Formula; System; Functional; Remark; Ce solution energy with fluorite CeO2 as the Ce source and monoclinic HfO2 as the sink [eV per Ce]
vacuum-separated Hf0.5Zr0.5O2 (001) slab containing 6 cation planes and constructed from the non-centrosymmetric orthorhombic structure (space group Pca2_1); polar axis c, Hf and Zr in alternate planes, 1×2 cell, with 2 × (OH⁻ added on the positive face and H⁺ added on the negative face), doped with 1 Ce for Hf per 53 Å² cell, dopants in the middle layers; PBEsol on r2SCAN+rVV10 geometries; not checked against measurements; 0.463